Simulation summary

Calculations on the Au2 Nb2 Rh1(010) surface (Immm, no. 71) (8.0 Å film) with r2SCAN meta-GGA yield a specific surface energy of 2.17 J/m2.

Calculations on the Po2 Rb3 Se2 Ta1(110) surface (Fmm2, no. 42) (17.0 Å film) with DFT (PBEsol) yield a specific surface energy of 0.16 J/m2.

With r²SCAN+D3(BJ)-ATM, we obtain for the (100) surface of LiInS2 (Pna21) (10.3 Å film) a specific surface energy of 0.67 J/m2.

With DFT (PBEsol), we obtain for the (110) surface of RuFeIrSi (F-43m) (6.2 Å film) a specific surface energy of 2.17 J/m2.

With HSE06 hybrid DFT, we obtain for the Ga1 Ge2 Na5(001) surface (P21/m, no. 11) (8.1 Å film) (remark: doubtful: it includes the strain energy of another functional's geometry) a specific surface energy of 0.27 J/m2.

With MACE-MPA-0 (machine-learned potential), we obtain for the Co2 Cu1 Ru1(100) surface (I-4m2, no. 119) (3.5 Å film) a specific surface energy of 1.97 J/m2.

With r²SCAN+rVV10, we obtain for the Ni1 Ti4 Zn1(110) surface (P4/mmm, no. 123) (8.4 Å film) (remark: doubtful: it includes the strain energy of another functional's geometry) a specific surface energy of 2.16 J/m2.

Calculations on the Ir1 P1 Zr1(100) surface (Pnma, no. 62) (16.2 Å film) with r2SCAN meta-GGA yield a specific surface energy of 2.48 J/m2.

With PET-OMAD-S (machine-learned potential), we obtain for the tetragonal silver gallium sulfide(110) surface (16.0 Å film) a specific surface energy of 0.40 J/m2.

With HSE06 hybrid DFT, we obtain for the Nb2 Ta5(001) surface (I4/mmm, no. 139) (11.5 Å film) (remark: doubtful: it includes the strain energy of another functional's geometry) a specific surface energy of 2.41 J/m2.

With HISS, we obtain for the Ag2 Au6 In1(100) surface (C2/m, no. 12) (8.7 Å film) (remark: doubtful: it includes the strain energy of another functional's geometry) a specific surface energy of 1.00 J/m2.

With HISS, we obtain for the (001) surface of Ba2SnBi2 (Immm) (15.3 Å film) (remark: doubtful: it includes the strain energy of another functional's geometry) a specific surface energy of 0.69 J/m2.